At the HSE06+D3(BJ) level, a Se vacancy with added 2 H near the interface of amorphous Al2O3 on monolayer WSe2 (1.6 Å into the monolayer WSe2 from interface 1) (remark: one site in one model; this method missed its lab check) shows an isotropic W-183 hyperfine coupling of the atom with the most spin (charge state -1) of -35.3 MHz.

At the hybrid DFT (HSE06) level, W on Hf's site near the interface of monoclinic HfO2(001) on amorphous SiO2 (distance from interface 2 into m-HfO2: 1.1 Å, site bonded to 7 oxygen atoms) (remark: one site in one model; this method missed its lab check) shows an isotropic W-183 hyperfine coupling of the atom with the most spin (charge state +1) of -153.0 MHz.